DFT results

* an antiparallel bilayer of PtSe2 midway between AbC AcB and AbC BaC stacking, under a vertical pressure of 4 GPa, sites lettered from the bottom, anions in capitals: DFT (LDA) (remark: not checked against measurements) relative enthalpy H_rel (reference: AbC AcB stacking) 73.03 meV per unit cell, interlayer gap Δz between the interfacial atomic planes 2.494 Å
* an antiparallel bilayer of ZrSe2 in AbC CbA stacking, under a vertical pressure of 1 GPa, sites lettered from the bottom, anions in capitals: optB86b-vdW (remark: not checked against measurements; sensitive to the choice of valence shells) relative enthalpy H_rel (reference: AbC AcB stacking) 105.58 meV per unit cell, interlayer gap Δz between the interfacial atomic planes 3.416 Å
* an antiparallel bilayer of HfS2 midway between AbC AcB and AbC BaC stacking, under a vertical pressure of 4 GPa, sites lettered from the bottom, anions in capitals: HSE06-D3(BJ) on r²SCAN+rVV10 geometries (remark: not checked against measurements; sensitive to the layer spacing, which this method didn't relax) relative enthalpy H_rel (reference: AbC AcB stacking) 40.78 meV per unit cell